{"compound": "TaNi2TeSe2", "space_group": "P2_1/m, #11", "method": "r2SCAN+rVV10", "tellurium 5p occupation number per atom": 4.3, "occupied Te 5p band centre relative to EF [eV]": -3.54, "selenium 4p occupation number per atom": 4.4, "occupied Se 4p band centre relative to EF [eV]": -3.94}